DFT results

r²SCAN gives Ti$_{2}$CuZn$_{3}$ (space group Pmm2) a V$_{zz}$ at the Cu nucleus of 4.09 ×10²¹ V/m², a quadrupole asymmetry parameter for copper of 0.07, a magnitude of C$_{Q}$(Cu) of 21.7 MHz and a highest-frequency Cu NQR line of 10.9 MHz.
r2SCAN+U predicts that szomolnokite (FeSO$_{4}$·H$_{2}$O) has a V$_{zz}$ at the S nucleus of -1.78 ×10²¹ V/m², a quadrupole asymmetry parameter for sulfur of 0.89, a magnitude of C$_{Q}$(S) of 2.99 MHz and a highest-frequency S NQR line of 1.68 MHz.
r²SCAN predicts that Ni$_{7}$Pt$_{4}$Ge (space group Cm) has a V$_{zz}$ at the Ge nucleus of 6.34 ×10²¹ V/m², a quadrupole asymmetry parameter for germanium of 0.52, a magnitude of C$_{Q}$(Ge) of 30.0 MHz and a highest-frequency Ge NQR line of 4.90 MHz.
r2SCAN+rVV10 predicts that C$_{4}$H$_{13}$Na$_{5}$O$_{16}$P$_{2}$ (space group C2/c) has a V$_{zz}$ at the P nucleus of 4.99 ×10²¹ V/m² and a quadrupole asymmetry parameter for phosphorus of 0.81.
r²SCAN predicts that Ti$_{6}$Pb$_{2}$O (space group P$\bar{3}$m1) has a V$_{zz}$ at the Ti nucleus of -3.60 ×10²¹ V/m², a quadrupole asymmetry parameter for titanium of 0.71, a magnitude of C$_{Q}$(Ti) of 21.5 MHz, a highest-frequency Ti NQR line of 4.36 MHz, a V$_{zz}$ at the Pb nucleus of -2.24 ×10²¹ V/m² and a quadrupole asymmetry parameter for lead of 0.10.
r²SCAN gives YHfNi (space group P4/nmm) a V$_{zz}$ at the Ni nucleus of -2.29 ×10²¹ V/m², a quadrupole asymmetry parameter for nickel of 0.00, a magnitude of C$_{Q}$(Ni) of 8.96 MHz and a highest-frequency Ni NQR line of 4.48 MHz.
r²SCAN predicts that ZrPd$_{6}$Te (space group P4/mmm) has a V$_{zz}$ at the Zr nucleus of 1.20 ×10²¹ V/m², a quadrupole asymmetry parameter for zirconium of 0.00, a magnitude of C$_{Q}$(Zr) of 5.11 MHz, a highest-frequency Zr NQR line of 1.53 MHz, a V$_{zz}$ at the Te nucleus of 5.97 ×10²¹ V/m² and a quadrupole asymmetry parameter for tellurium of 0.00.
r²SCAN gives Hf$_{3}$NiIr$_{2}$GaAl$_{2}$ (space group Amm2) a V$_{zz}$ at the Ni nucleus of 3.72 ×10²¹ V/m², a quadrupole asymmetry parameter for nickel of 0.36, a magnitude of C$_{Q}$(Ni) of 14.6 MHz, a highest-frequency Ni NQR line of 7.43 MHz, a V$_{zz}$ at the Ga nucleus of 4.24 ×10²¹ V/m² and a quadrupole asymmetry parameter for gallium of 0.52.
r²SCAN predicts that YHfSn (space group P4/nmm) has a V$_{zz}$ at the Y nucleus of -4.41 ×10²¹ V/m², a quadrupole asymmetry parameter for yttrium of 0.00, a V$_{zz}$ at the Hf nucleus of 2.38 ×10²¹ V/m², a quadrupole asymmetry parameter for hafnium of 0.00, a magnitude of C$_{Q}$(Hf) of 194 MHz and a highest-frequency Hf NQR line of 41.6 MHz.
r²SCAN gives SrLaIr2Ge4 (space group Amm2) a V$_{zz}$ at the Sr nucleus of 2.08 ×10²¹ V/m², a quadrupole asymmetry parameter for strontium of 0.02, a magnitude of C$_{Q}$(Sr) of 15.3 MHz, a highest-frequency Sr NQR line of 2.56 MHz, a V$_{zz}$ at the La nucleus of 3.31 ×10²¹ V/m² and a quadrupole asymmetry parameter for lanthanum of 0.13.
r²SCAN predicts that CaNi2Sb2 (space group C2/m) has a V$_{zz}$ at the Ca nucleus of -1.55 ×10²¹ V/m², a quadrupole asymmetry parameter for calcium of 0.68, a magnitude of C$_{Q}$(Ca) of 1.53 MHz, a highest-frequency Ca NQR line of 0.311 MHz, a V$_{zz}$ at the Ni nucleus of 2.14 ×10²¹ V/m² and a quadrupole asymmetry parameter for nickel of 0.08.
r²SCAN gives La$_{6}$RhIr$_{3}$ (space group P2$_{1}$/m) a V$_{zz}$ at the Rh nucleus of -6.56 ×10²¹ V/m² and a quadrupole asymmetry parameter for rhodium of 0.42.
r²SCAN predicts that Ca$_{4}$Mg$_{3}$Al (space group P4/mmm) has a V$_{zz}$ at the Al nucleus of -0.67 ×10²¹ V/m², a quadrupole asymmetry parameter for aluminum of 0.00, a magnitude of C$_{Q}$(Al) of 2.37 MHz and a highest-frequency Al NQR line of 0.712 MHz.
r2SCAN+U predicts that Ac$_{2}$MnSnO$_{6}$ (space group C2/m) has a V$_{zz}$ at the Sn nucleus of -1.45 ×10²¹ V/m² and a quadrupole asymmetry parameter for tin of 0.43.
r²SCAN gives TaCuZn (space group I4mm) a V$_{zz}$ at the Ta nucleus of 15.5 ×10²¹ V/m², a quadrupole asymmetry parameter for tantalum of 0.00, a magnitude of C$_{Q}$(Ta) of 1191 MHz, a highest-frequency Ta NQR line of 255 MHz, a V$_{zz}$ at the Cu nucleus of -1.37 ×10²¹ V/m² and a quadrupole asymmetry parameter for copper of 0.00.
r²SCAN predicts that La$_{3}$Ni$_{4}$P$_{4}$O$_{2}$ (space group I4/mmm) has a V$_{zz}$ at the Ni nucleus of -1.19 ×10²¹ V/m², a quadrupole asymmetry parameter for nickel of 0.61, a magnitude of C$_{Q}$(Ni) of 4.67 MHz, a highest-frequency Ni NQR line of 2.48 MHz, a V$_{zz}$ at the O nucleus of 1.37 ×10²¹ V/m² and a quadrupole asymmetry parameter for oxygen of 0.00.